Relaxed structures from a DFT study of atomic H adsorbed on Al-terminated Al3Ta(110) precovered with 15.8 Ta per nm²

They can include metastable forms and reference structures, such as a clean host or a free molecule. Learned potentials proposed many of the starting structures, and made any amorphous part.

A slab (Al66HTa40), relaxed in rev-vdW-DF2 with the first 48 atoms held:
107
Lattice="10.8783 0 0 -2.7196 12.8247 0 0 0 25" pbc="T T F"
Al 1.36 2.138 6
Al 4.079 2.138 6
Al 6.799 2.138 6
Al 9.518 2.138 6
Al -1.36 6.412 6
Al 1.36 6.412 6
Al 4.079 6.412 6
Al 6.799 6.412 6
Al -1.36 10.687 6
Al 1.36 10.687 6
Al 4.079 10.687 6
Al 6.799 10.687 6
Al 0 0 7.36
Ta 2.72 0 7.36
Al 5.439 0 7.36
Ta 8.159 0 7.36
Ta 0 4.275 7.36
Al 2.72 4.275 7.36
Ta 5.439 4.275 7.36
Al 8.159 4.275 7.36
Al 0 8.55 7.36
Ta 2.72 8.55 7.36
Al 5.439 8.55 7.36
Ta 8.159 8.55 7.36
Al 1.36 2.138 8.72
Al 4.079 2.138 8.72
Al 6.799 2.138 8.72
Al 9.518 2.138 8.72
Al -1.36 6.412 8.72
Al 1.36 6.412 8.72
Al 4.079 6.412 8.72
Al 6.799 6.412 8.72
Al -1.36 10.687 8.72
Al 1.36 10.687 8.72
Al 4.079 10.687 8.72
Al 6.799 10.687 8.72
Ta 0 0 10.079
Al 2.72 0 10.079
Ta 5.439 0 10.079
Al 8.159 0 10.079
Al 0 4.275 10.079
Ta 2.72 4.275 10.079
Al 5.439 4.275 10.079
Ta 8.159 4.275 10.079
Ta 0 8.55 10.079
Al 2.72 8.55 10.079
Ta 5.439 8.55 10.079
Al 8.159 8.55 10.079
Al 4.075 2.141 11.443
Al 6.796 2.138 11.445
Al 4.077 6.412 11.439
Al 6.8 6.41 11.44
Al -1.364 10.687 11.448
Al 1.359 10.689 11.445
Al 4.081 10.683 11.45
Al 1.358 2.146 11.455
Al 9.52 2.142 11.457
Al -1.36 6.417 11.457
Al 1.358 6.413 11.459
Al 6.796 10.684 11.451
Ta 2.711 0.011 12.781
Al 10.871 0.006 12.776
Al 2.716 4.28 12.78
Ta 5.435 4.277 12.782
Al 8.153 4.266 12.782
Ta 2.72 8.542 12.808
Al 5.436 8.539 12.768
Ta 8.151 8.54 12.809
Al -0.005 8.577 12.793
Al 2.708 12.821 12.772
Ta 5.43 12.817 12.798
Ta -0.003 4.286 12.853
Al 4.102 2.135 14.192
Al 6.846 2.141 14.197
Al 9.544 2.149 14.231
Al 1.392 2.176 14.22
Al -1.311 6.432 14.222
Al 1.377 6.409 14.229
Al 4.104 6.404 14.178
Al 6.84 6.377 14.184
Al -1.328 10.66 14.21
Al 1.379 10.689 14.203
Al 4.103 10.665 14.215
Al 6.834 10.679 14.21
Ta 5.501 0.007 15.475
Ta 2.817 4.282 15.473
Ta 8.22 4.286 15.473
Ta 5.502 8.514 15.476
Ta 0.069 8.616 15.473
Ta -2.648 12.819 15.478
Ta 2.763 0.007 15.647
Ta 5.5 4.227 15.657
Ta 0.041 4.297 15.713
Ta 2.771 8.502 15.659
Ta 8.197 8.473 15.666
Ta 5.486 12.8 15.666
Ta 1.295 2.012 17.012
Ta 6.754 1.974 17.03
Ta 4.011 2.261 17.035
Ta 9.467 2.281 17.021
Ta 4.168 6.339 16.975
Ta 6.752 6.439 16.987
Ta 1.349 10.604 17.006
Ta 6.784 10.602 17.026
Ta 4.102 10.689 17.039
Ta -1.376 10.802 17.021
H 5.45 10.582 18.468

A slab (Al66HTa40), relaxed in rev-vdW-DF2 with the first 48 atoms held:
107
Lattice="10.8783 0 0 -2.7196 12.8247 0 0 0 25" pbc="T T F"
Al 1.36 2.138 6
Al 4.079 2.138 6
Al 6.799 2.138 6
Al 9.518 2.138 6
Al -1.36 6.412 6
Al 1.36 6.412 6
Al 4.079 6.412 6
Al 6.799 6.412 6
Al -1.36 10.687 6
Al 1.36 10.687 6
Al 4.079 10.687 6
Al 6.799 10.687 6
Al 0 0 7.36
Ta 2.72 0 7.36
Al 5.439 0 7.36
Ta 8.159 0 7.36
Ta 0 4.275 7.36
Al 2.72 4.275 7.36
Ta 5.439 4.275 7.36
Al 8.159 4.275 7.36
Al 0 8.55 7.36
Ta 2.72 8.55 7.36
Al 5.439 8.55 7.36
Ta 8.159 8.55 7.36
Al 1.36 2.138 8.72
Al 4.079 2.138 8.72
Al 6.799 2.138 8.72
Al 9.518 2.138 8.72
Al -1.36 6.412 8.72
Al 1.36 6.412 8.72
Al 4.079 6.412 8.72
Al 6.799 6.412 8.72
Al -1.36 10.687 8.72
Al 1.36 10.687 8.72
Al 4.079 10.687 8.72
Al 6.799 10.687 8.72
Ta 0 0 10.079
Al 2.72 0 10.079
Ta 5.439 0 10.079
Al 8.159 0 10.079
Al 0 4.275 10.079
Ta 2.72 4.275 10.079
Al 5.439 4.275 10.079
Ta 8.159 4.275 10.079
Ta 0 8.55 10.079
Al 2.72 8.55 10.079
Ta 5.439 8.55 10.079
Al 8.159 8.55 10.079
Al 4.075 2.141 11.44
Al 6.796 2.138 11.445
Al 4.079 6.412 11.441
Al 6.802 6.411 11.443
Al -1.363 10.687 11.445
Al 1.362 10.689 11.448
Al 1.355 2.147 11.451
Al 9.518 2.142 11.458
Al -1.36 6.417 11.46
Al 1.361 6.413 11.46
Al 4.085 10.683 11.45
Al 6.797 10.684 11.454
Ta 2.711 0.011 12.774
Al 10.867 0.005 12.773
Al 2.715 4.28 12.776
Ta 5.434 4.277 12.78
Al 8.15 4.262 12.787
Ta 2.73 8.54 12.806
Al 5.442 8.537 12.768
Ta 8.161 8.541 12.817
Al 0.007 8.572 12.785
Al 2.709 12.816 12.766
Ta 5.431 12.816 12.802
Ta -0.003 4.289 12.854
Al 4.102 2.134 14.185
Al 6.852 2.141 14.199
Al 9.54 2.145 14.232
Al 1.386 2.178 14.212
Al -1.317 6.436 14.233
Al 1.366 6.413 14.234
Al 4.098 6.407 14.187
Al 6.834 6.378 14.189
Al -1.328 10.663 14.201
Al 1.375 10.681 14.211
Al 4.103 10.655 14.211
Al 6.834 10.676 14.22
Ta 5.513 0.002 15.459
Ta 2.804 4.27 15.469
Ta 8.216 4.281 15.48
Ta 5.492 8.518 15.468
Ta 0.032 8.619 15.476
Ta -2.644 12.821 15.465
Ta 2.761 0.011 15.627
Ta 5.496 4.218 15.652
Ta 0.03 4.296 15.714
Ta 2.756 8.475 15.658
Ta 8.18 8.468 15.693
Ta 5.502 12.784 15.686
Ta 1.284 2.002 17.004
Ta 6.735 1.955 17.032
Ta 3.999 2.259 17.036
Ta 9.45 2.289 17.023
Ta 4.119 6.263 16.983
Ta 6.692 6.469 16.989
H 1.266 8.646 17.017
Ta 6.769 10.481 17.032
Ta 1.327 10.655 17.046
Ta 4.01 10.795 17.008
Ta -1.419 10.853 17.011

A slab (Al66HTa40), relaxed in rev-vdW-DF2 with the first 48 atoms held:
107
Lattice="10.8783 0 0 -2.7196 12.8247 0 0 0 25" pbc="T T F"
Al 1.36 2.138 6
Al 4.079 2.138 6
Al 6.799 2.138 6
Al 9.518 2.138 6
Al -1.36 6.412 6
Al 1.36 6.412 6
Al 4.079 6.412 6
Al 6.799 6.412 6
Al -1.36 10.687 6
Al 1.36 10.687 6
Al 4.079 10.687 6
Al 6.799 10.687 6
Al 0 0 7.36
Ta 2.72 0 7.36
Al 5.439 0 7.36
Ta 8.159 0 7.36
Ta 0 4.275 7.36
Al 2.72 4.275 7.36
Ta 5.439 4.275 7.36
Al 8.159 4.275 7.36
Al 0 8.55 7.36
Ta 2.72 8.55 7.36
Al 5.439 8.55 7.36
Ta 8.159 8.55 7.36
Al 1.36 2.138 8.72
Al 4.079 2.138 8.72
Al 6.799 2.138 8.72
Al 9.518 2.138 8.72
Al -1.36 6.412 8.72
Al 1.36 6.412 8.72
Al 4.079 6.412 8.72
Al 6.799 6.412 8.72
Al -1.36 10.687 8.72
Al 1.36 10.687 8.72
Al 4.079 10.687 8.72
Al 6.799 10.687 8.72
Ta 0 0 10.079
Al 2.72 0 10.079
Ta 5.439 0 10.079
Al 8.159 0 10.079
Al 0 4.275 10.079
Ta 2.72 4.275 10.079
Al 5.439 4.275 10.079
Ta 8.159 4.275 10.079
Ta 0 8.55 10.079
Al 2.72 8.55 10.079
Ta 5.439 8.55 10.079
Al 8.159 8.55 10.079
Al 4.079 2.142 11.44
Al 6.801 2.137 11.446
Al 4.078 6.411 11.441
Al 6.802 6.414 11.44
Al -1.359 10.689 11.443
Al 1.364 10.684 11.449
Al 1.358 2.148 11.452
Al 9.52 2.146 11.454
Al -1.359 6.416 11.459
Al 1.363 6.419 11.456
Al 4.086 10.683 11.459
Al 6.798 10.683 11.452
Al 0.011 0.007 12.765
Ta 2.724 0.009 12.771
Ta 0 4.293 12.85
Al 2.723 4.273 12.781
Ta 5.442 4.275 12.78
Al 8.159 4.279 12.777
Ta 2.734 8.537 12.822
Al 5.446 8.537 12.774
Ta 8.161 8.544 12.812
Al 0.011 8.579 12.788
Al 2.728 12.809 12.769
Ta 5.449 12.82 12.804
Al 6.772 2.119 14.2
Al 1.315 2.166 14.219
Al 4.02 2.153 14.185
Al 9.47 2.179 14.216
Al 1.304 6.438 14.218
Al 4.039 6.364 14.189
Al 6.773 6.403 14.183
Al 9.491 6.413 14.23
Al -1.394 10.689 14.195
Al 1.318 10.651 14.219
Al 4.031 10.673 14.232
Al 6.756 10.661 14.218
Ta 10.767 0.012 15.446
Ta 5.327 0.007 15.452
Ta 2.649 4.286 15.475
Ta 8.064 4.274 15.468
Ta 5.363 8.496 15.482
Ta -0.095 8.619 15.46
Ta 2.626 0.008 15.616
Ta 5.377 4.199 15.653
Ta -0.046 4.309 15.712
Ta 2.685 8.398 15.719
Ta 8.092 8.504 15.668
Ta 5.368 12.797 15.688
Ta 4.128 1.922 17.028
Ta 9.578 2.018 16.999
Ta 1.418 2.298 17.014
Ta 6.872 2.285 17.05
Ta 6.717 6.293 16.975
Ta 4.143 6.389 17.008
Ta 4.155 10.51 17.029
Ta -1.292 10.589 17.007
Ta 6.898 10.835 17.013
Ta 1.434 10.864 17.034
H 2.577 9.296 17.514

A slab (Al66HTa40), relaxed in rev-vdW-DF2 with the first 48 atoms held:
107
Lattice="10.8783 0 0 -2.7196 12.8247 0 0 0 25" pbc="T T F"
Al 1.36 2.138 6
Al 4.079 2.138 6
Al 6.799 2.138 6
Al 9.518 2.138 6
Al -1.36 6.412 6
Al 1.36 6.412 6
Al 4.079 6.412 6
Al 6.799 6.412 6
Al -1.36 10.687 6
Al 1.36 10.687 6
Al 4.079 10.687 6
Al 6.799 10.687 6
Al 0 0 7.36
Ta 2.72 0 7.36
Al 5.439 0 7.36
Ta 8.159 0 7.36
Ta 0 4.275 7.36
Al 2.72 4.275 7.36
Ta 5.439 4.275 7.36
Al 8.159 4.275 7.36
Al 0 8.55 7.36
Ta 2.72 8.55 7.36
Al 5.439 8.55 7.36
Ta 8.159 8.55 7.36
Al 1.36 2.138 8.72
Al 4.079 2.138 8.72
Al 6.799 2.138 8.72
Al 9.518 2.138 8.72
Al -1.36 6.412 8.72
Al 1.36 6.412 8.72
Al 4.079 6.412 8.72
Al 6.799 6.412 8.72
Al -1.36 10.687 8.72
Al 1.36 10.687 8.72
Al 4.079 10.687 8.72
Al 6.799 10.687 8.72
Ta 0 0 10.079
Al 2.72 0 10.079
Ta 5.439 0 10.079
Al 8.159 0 10.079
Al 0 4.275 10.079
Ta 2.72 4.275 10.079
Al 5.439 4.275 10.079
Ta 8.159 4.275 10.079
Ta 0 8.55 10.079
Al 2.72 8.55 10.079
Ta 5.439 8.55 10.079
Al 8.159 8.55 10.079
Al 4.075 2.139 11.44
Al 6.799 2.135 11.448
Al 4.077 6.412 11.436
Al 6.802 6.412 11.437
Al -1.364 10.69 11.445
Al 1.36 10.691 11.446
Al 1.355 2.146 11.455
Al 9.519 2.141 11.462
Al -1.36 6.415 11.456
Al 1.359 6.415 11.454
Al 4.082 10.685 11.456
Al 6.794 10.686 11.453
Ta 2.709 0.014 12.772
Al 10.875 0.002 12.777
Al 2.719 4.277 12.776
Ta 5.44 4.276 12.774
Al 8.158 4.271 12.779
Ta 2.725 8.543 12.805
Al 5.44 8.536 12.77
Ta 8.155 8.543 12.806
Al 0 8.579 12.785
Al 2.707 12.815 12.787
Ta 5.432 12.816 12.817
Ta -0.003 4.285 12.851
Al 4.066 2.143 14.186
Al 6.818 2.125 14.206
Al 1.359 2.16 14.223
Al 9.511 2.15 14.237
Al -1.346 6.42 14.216
Al 1.341 6.418 14.21
Al 4.072 6.389 14.169
Al 6.809 6.395 14.172
Al -1.351 10.682 14.199
Al 1.35 10.68 14.205
Al 4.068 10.675 14.229
Al 6.805 10.674 14.215
Ta 5.452 0.012 15.517
Ta 2.733 4.292 15.462
Ta 8.141 4.287 15.469
Ta 5.441 8.504 15.482
Ta -0.005 8.605 15.451
Ta 8.151 12.814 15.473
Ta 5.443 4.227 15.637
Ta 2.72 0.007 15.65
Ta -0.003 4.301 15.705
Ta 2.725 8.461 15.657
Ta 8.15 8.474 15.662
Ta 5.435 12.774 15.723
H 4.173 0.047 17.043
Ta 9.532 2.099 17.031
Ta 1.356 2.165 17.026
Ta 4.043 2.207 17.028
Ta 6.868 2.216 17.044
Ta 4.14 6.37 16.971
Ta 6.733 6.377 16.971
Ta 4.093 10.54 17.034
Ta -1.336 10.674 17.015
Ta 1.372 10.661 17.017
Ta 6.847 10.684 17.023
